DFT results

Al4Fe5Si [P4/mmm] by r2SCAN meta-GGA -> formation enthalpy -0.23 eV atom⁻¹